First-principles data

NaGd3F10 in R3m / DFT-PBE / density 6.00 g/cm³ / energy above competing phases 45 meV/atom / cohesive energy 5.52 eV/atom
Nd3NbO7 in Cmcm / DFT-HSE06 / density 6.75 g/cm³ / energy above competing phases 12 meV/atom
Zr₃NiS₆ in R3̄ / DFT-r2SCAN / density 4.42 g/cm³ / energy above competing phases 61 meV/atom / cohesive energy 5.52 eV/atom / states at Fermi level 0.34 per eV per atom
HfRhGe in Pnma / DFT-r2SCAN / density 11.99 g/cm³ / energy above competing phases -83 meV/atom / cohesive energy 6.16 eV/atom / states at Fermi level 0.64 per eV per atom
CaPd5 in P6/mmm / DFT-PBE / density 8.60 g/cm³ / energy above competing phases 4 meV/atom / cohesive energy 3.78 eV/atom / states at Fermi level 0.96 per eV per atom
TiBaLi₂Se₄ in Fddd / DFT-PBE / density 3.93 g/cm³ / cohesive energy 4.00 eV/atom
PtSeS in P3m1 / r²SCAN+rVV10 / density 8.56 g/cm³ / energy above competing phases 11 meV/atom
Mn6Ru2Ag in I4/mmm / DFT-r2SCAN / density 8.22 g/cm³ / cohesive energy 3.96 eV/atom / states at Fermi level 0.63 per eV per atom